With PBEsol, we obtain for Ba substituting for Cs in Cs2NaCeCl6 in Fm-3m (1 in 8) a lattice constant a of 10.84 Å, a mean distance between the dopant and its 12 nearest neighbours of 3.565 Å and a ΔV_atom/V_atom of -0.471 %. Calculations on Cd substituting for Pd (site 2 of 2) in NaPd3Ge2 in Imma (1 in 18) with r2SCAN yield a lattice constant a of 7.348 Å, a b-axis length of 10.03 Å, a cell length c of 5.804 Å, a mean distance between the dopant and its 4 nearest neighbours of 2.680 Å and a ΔV_atom/V_atom of 1.056 %.